{"formula": "Bi2CrS4", "sg": "C2/m, monoclinic", "xc": "r2SCAN+rVV10", "crystallographic density Dx [g/cm³]": 5.76, "decomposition energy ΔEd (compound minus competing phases) [meV per atom]": 101, "cohesive energy of the solid [eV atom⁻¹]": 3.57}
{"formula": "tantalum nitride", "sg": "P3m1, trigonal", "xc": "DFT-r2SCAN", "crystallographic density Dx [g/cm³]": 15.17, "decomposition energy ΔEd (compound minus competing phases) [meV per atom]": 67, "cohesive energy of the solid [eV atom⁻¹]": 7.66, "electronic DOS g(EF) [per eV per atom]": 0.11, "expt.": "TaN (hexagonal, P-62m): cohesive energy 7.8 eV per atom (atomization enthalpy at 298 K, thermochemical cycle); TaN (phase not stated): density 14 g/cm³"}
{"formula": "PtInS4", "sg": "P2_1/m, monoclinic", "xc": "r2SCAN+rVV10", "crystallographic density Dx [g/cm³]": 5.60, "decomposition energy ΔEd (compound minus competing phases) [meV per atom]": 29, "cohesive energy of the solid [eV atom⁻¹]": 4.03}
{"formula": "CrRuO5", "sg": "P4/n, tetragonal", "xc": "r2SCAN+rVV10", "crystallographic density Dx [g/cm³]": 4.94, "decomposition energy ΔEd (compound minus competing phases) [meV per atom]": 15, "cohesive energy of the solid [eV atom⁻¹]": 5.02}